Computed values

We ran HSEsol on cubic Cs2AgScBr6 (Fm-3m) and found that its calculated energy band gap is 4.10 eV. When monoclinic ordered ZnSn0.5Si0.5N2 (Pc) is calculated with r²SCAN+U, scaled to measurement, the Eem(Mn²⁺) from r²SCAN+U is 2.22 eV. We ran DFT-r2SCAN on Sc3AlB (Pm-3m) and found that its mass density is 2.86 g/cm3, its formation energy with respect to competing phases is 161 meV per atom, its cohesive energy (E_coh) is 4.71 eV/atom and its N(EF) is 0.98 per eV per atom. When triclinic MgMoO4 (magnesium molybdate) (P-1) is calculated with DFT-r2SCAN, the mass density is 4.68 g/cm3 and the cohesive energy (E_coh) is 5.60 eV/atom. We ran BEEF-vdW, on RPBE's structures on a monoclinic Sr4IrZn3(101) slab (Pm) (slab: large) and found that its E_ads of H2O (BEEF-vdW) is -0.74 eV, its E_ads of NH3 (BEEF-vdW) is -0.65 eV and its BEEF-vdW adsorption energy difference (H2O minus NH3) is -0.091 eV. We ran DFT-r2SCAN on SrCrTeO6 (P312) and found that its mass density is 4.93 g/cm3, its formation energy with respect to competing phases is 13 meV per atom and its cohesive energy (E_coh) is 4.79 eV/atom. We ran DD-RSH-CAM with spin-orbit coupling on orthorhombic BaZnS2 (Pnma) and found that its calculated energy band gap is 3.45 eV. We ran DFT-HSE06 on monoclinic Ag2ZnSiTeS3 (Cm) and found that its calculated direct gap Eg^dir is 1.78 eV and its calculated Eg (with SOC) is 1.62 eV. When hexagonal LaNi6Ge4 (P-6m2) is calculated with DFT-r2SCAN, the bulk elastic modulus is 155 GPa. We ran DFT-r2SCAN on CrNi27Si26 (Pm-3m) (no spin) and found that its average volume per atom is 11.0 Å3/atom. We ran r²SCAN+rVV10 on orthorhombic Y3C2 (Fddd) and found that its average surface energy γ_avg of the Wulff particle is 1.22 J m-2, its fraction of the Wulff shape covered by the predominant {hkl} family is 37 %, its Wulff shape flatness is 1.06, its elongation of the equilibrium crystal shape is 1.01, its sphericity Ψ of the equilibrium particle shape is 0.90 and its formation energy at a particle size of 5 nm is -0.220 eV/atom. When the O_{i} defect in hexagonal AlZr4N3 (P63/mmc) is calculated with DFT-r2SCAN, the interstitial oxygen binding energy is 4.26 eV, the ΔV_rel(O_i) is 1.2 Å^3 and the Δμ_tot of the cell upon incorporation of a single O atom is 0.00 Bohr magnetons.